Computed values

Ti6AlTlN2 (space group Fm-3m)
functional: LAK
atomic volume: 14.8 A^3/atom

hexagonal Cu3Sn (space group P6_3/mmc), substitutional In impurity at the Sn site, 1 in 6
functional: PW91
remark: doubtful: it includes the strain energy of another functional's geometry
substitutional energy: 0.02 eV